{"formula": "Si–O bond cleavage in SiF₃-OHf(OH)₃ (hafnium silicate cluster model) by HF₂⁻ in aqueous solution", "case": "associative attack at 1 molar etchant, with 3 more water molecules included explicitly", "xc": "PBE0-D3(BJ)/SMD//B3LYP-D4", "remark": "this method missed its lab check; includes the metal's uptake of water; the metal may hold too few waters; forms with a further bridge, which can be much lower, were left out", "G_rel of the reactant complex (RC) at 25 °C, with the infinitely separated reactants set to zero [kJ/mol]": -35.2, "G_rel of the 1st TS (forming Si–F bond, 25 °C, zero at separated reactants) [kJ/mol]": -24.2, "ΔG of the first intermediate (adduct) vs. separated reactants at 25 °C [kJ/mol]": -56.3, "G(TS2) − G(separated reactants) for the Si–F bond-forming and H-transfer step at 25 °C [kJ/mol]": -8.9, "Gibbs free energy of the second intermediate (adduct) relative to the separated reactants at 25 °C [kJ/mol]": -42.9, "G_rel of the 3rd TS (2 H transfers, T = 25 °C, separated reactants as reference) [kJ/mol]": -21.5}